hybrid DFT (HSE06) gives Ba<sub>2</sub>Sc<sub>2</sub>(B<sub>2</sub>O<sub>5</sub>)(BO<sub>3</sub>)<sub>2</sub> in C2/c a calculated VBM–CBM gap of 5.3 eV.